We ran r²SCAN+rVV10 on Ba2Ca2Bi2O [I4/mmm] and found that its crystallographic density Dx is 6.04 g cm⁻³, its signed distance to the hull of all other phases (positive above) is -37 meV per atom and its E_coh per atom is 4.21 eV per atom.
We ran DFT-r2SCAN on a (111)-oriented surface of copper(II) sulfide [F-43m] and found that its surface energy γ is 0.59 J m⁻².